Simulation summary

When Si-XII (+2% biaxial strain in the (0001) plane, other dimensions held) is calculated with PBE, the lowest optical phonon at the zone centre (negative if imaginary) is 138.5 cm⁻¹. We ran PBEsol on ordered Si$_{0.5}$Ge$_{0.5}$ in #164 (-3% uniaxial strain along [0001]) and found that its lowest optical phonon at the zone centre (negative if imaginary) is 56.22 cm⁻¹. When WMoS4 in P-6m2 (-1% biaxial strain in the (0001) plane) is calculated with GFN1-xTB (tight binding) (remark: doubtful: it relaxed to a cell whose proportions differ from the given one's by over 8%), the lowest optical phonon at the zone centre (negative if imaginary) is 23.97 cm⁻¹. We ran EAM (force field) on Fe$_{2}$Pt$_{3}$PdNi$_{2}$ intermetallic in #25 and found that its lowest optical phonon at the zone centre (negative if imaginary) is 88.58 cm⁻¹. When NiCuZn$_{2}$ intermetallic in #47 (-1.2% biaxial strain in the (010) plane) is calculated with vdW-DF-cx, the lowest optical phonon at the zone centre (negative if imaginary) is 108.0 cm⁻¹. When Al$_{2}$NP in #160 is calculated with PET-OMat-S+D3(BJ) (machine-learned potential), the lowest optical phonon at the zone centre (negative if imaginary) is 160.3 cm⁻¹. When the strontium magnesium tin hydride SrMg$_{2}$SnH$_{8}$ in #164 is calculated with PET-OMat-S (machine-learned potential), the lowest optical phonon at the zone centre (negative if imaginary) is -306.9 cm⁻¹. We ran PET-MAD-S 1.6 (machine-learned potential) on the strontium zinc silicide SrZnSi$_{3}$ in #107 (on the lattice of SrAuSi3) and found that its lowest optical phonon at the zone centre (negative if imaginary) is 92.39 cm⁻¹. We ran PBEsol on Cd$_{2}$AsCl in #156 (+2% uniaxial strain along [0001], other dimensions held) and found that its lowest optical phonon at the zone centre (negative if imaginary) is 30.18 cm⁻¹. We ran PBE+D3(BJ) on BiSbTe$_{3}$ in #160 (-1.5% biaxial strain in the (0001) plane) and found that its lowest optical phonon at the zone centre (negative if imaginary) is 46.54 cm⁻¹. We ran PET-MAD-S 1.6 (machine-learned potential) on TiSiO$_{4}$ in #65 (-3% biaxial strain in the (001) plane) and found that its lowest optical phonon at the zone centre (negative if imaginary) is 141.3 cm⁻¹. We ran PBEsol on anatase HfO2 in I41/amd and found that its lowest optical phonon at the zone centre (negative if imaginary) is 116.7 cm⁻¹, its mean electronic relative permittivity is 4.140, its long-wavelength refractive index (mean over directions) is 2.035 and its birefringence (extraordinary less ordinary index) is -0.025. In experiments on HfO2 (phase not stated), the electronic permittivity is 4 (from refractive index squared) and the refractive index is 2.08 (at 480 nm). When In2BP3 in P3m1 is calculated with MACE-MPA-0 (machine-learned potential), the lowest optical phonon at the zone centre (negative if imaginary) is 33.39 cm⁻¹. When Al2PAs in R3m (-0.75% uniaxial strain along [11-20]) is calculated with GFN1-xTB (tight binding), the lowest optical phonon at the zone centre (negative if imaginary) is 65.34 cm⁻¹. We ran PBEsol on wurtzite AlSb (-1.5% biaxial strain in the (0001) plane) and found that its lowest optical phonon at the zone centre (negative if imaginary) is 42.89 cm⁻¹. We ran PET-MAD-S 1.6+D3(BJ) (machine-learned potential) on CdI2-type SnSe$_{2}$ (+2% uniaxial strain along [1-100]) and found that its lowest optical phonon at the zone centre (negative if imaginary) is 115.7 cm⁻¹. When Hg$_{3}$S$_{2}$Se in #156 (at 4 GPa) is calculated with LDA, the lowest optical phonon at the zone centre (negative if imaginary) is 11.68 cm⁻¹. We ran PET-OMat-S (machine-learned potential) on MnCo2Pd in P4mm and found that its lowest optical phonon at the zone centre (negative if imaginary) is 110.5 cm⁻¹. When the lithium antimonide Li$_{3}$Sb in #225 is calculated with r2SCAN, the lowest optical phonon at the zone centre (negative if imaginary) is 165.9 cm⁻¹. When ordered Cd$_{0.5}$Zn$_{0.5}$Se in #160 (+1% biaxial strain in the (0001) plane) is calculated with LDA, the lowest optical phonon at the zone centre (negative if imaginary) is 41.71 cm⁻¹. When a sheet of Sn2SSe (+2.4% uniaxial strain along a shortest lattice vector, other dimensions held) is calculated with PBE, the lowest optical phonon at the zone centre (negative if imaginary) is -87.62 cm⁻¹. When ordered Sc$_{0.5}$In$_{0.5}$N in #123 (-2% uniaxial strain along [110]) is calculated with PW91, the lowest optical phonon at the zone centre (negative if imaginary) is 131.7 cm⁻¹. We ran r2SCAN on NbRu$_{2}$Pt intermetallic in #225 and found that its lowest optical phonon at the zone centre (negative if imaginary) is 98.37 cm⁻¹. When cubic SrSnO3 in Pm-3m is calculated with PET-MAD-S 1.6 (machine-learned potential), the lowest optical phonon at the zone centre (negative if imaginary) is 83.81 cm⁻¹.